Calculated properties

[r2SCAN+rVV10] Tl2SbF5 (space group Cmcm): highest phonon frequency ω_max = 540 cm⁻¹, highest zone-center longitudinal optical phonon frequency = 540 cm⁻¹, phonon band centre = 174 cm⁻¹, Debye temperature from the mean phonon frequency = 333 K, widest gap in the phonon density of states = 66 cm⁻¹, energy of zero-point lattice vibrations = 32.3 meV atom⁻¹